When a neutral Ar atom interacting with a neutral Ru atom in vacuum (lowest electronic state found, unrestricted calculation) is calculated with scalar-relativistic Hartree-Fock (remark: unlike r2SCAN's), the net number of unpaired electrons at 1 Å is 0.00, the net number of unpaired electrons at 1.8 Å is 4 and the net number of unpaired electrons at 2 Å is 4. When an isolated pair of neutral Na and Lu atoms (lowest electronic state found, spin-unrestricted) is calculated with scalar-relativistic CCSD(T) (remark: unlike r2SCAN's), the net number of unpaired electrons at 2.8 Å is 0.00 and the net number of unpaired electrons at 3 Å is 0.00. We ran scalar-relativistic CCSD(T) on a neutral As atom interacting with a neutral Y atom in vacuum (lowest electronic state found, unrestricted calculation) (remark: unlike r2SCAN's) and found that its net number of unpaired electrons at 1.3 Å is 0.00. We ran scalar-relativistic Hartree-Fock on a neutral Ne atom interacting with a neutral Ca atom in vacuum (lowest electronic state found, unrestricted calculation) (remark: unlike r2SCAN's) and found that its net number of unpaired electrons at 0.35 Å is 2 and its net number of unpaired electrons at 0.9 Å is 2. When a neutral Cd atom interacting with a neutral Ta atom in vacuum (lowest electronic state found, unrestricted calculation) is calculated with scalar-relativistic ωB97M-V (remark: unlike r2SCAN's), the net number of unpaired electrons at 2.8 Å is 3. When a neutral C atom interacting with a neutral Ga atom in vacuum (lowest electronic state found, unrestricted calculation) is calculated with scalar-relativistic r²SCAN, the net number of unpaired electrons at 1.5 Å is 3 and the net number of unpaired electrons at 1.6 Å is 3. When a neutral Mg atom interacting with a neutral Fe atom in vacuum (lowest electronic state found, unrestricted calculation) is calculated with scalar-relativistic r²SCAN (remark: spin-contaminated, so the true ground state's may differ), the net number of unpaired electrons at 2.4 Å is 4. We ran scalar-relativistic r²SCAN on a neutral Be atom interacting with a neutral I atom in vacuum (lowest electronic state found, unrestricted calculation) and found that its net number of unpaired electrons at 1.6 Å is 1, its net number of unpaired electrons at 1.8 Å is 1 and its net number of unpaired electrons at 2 Å is 1.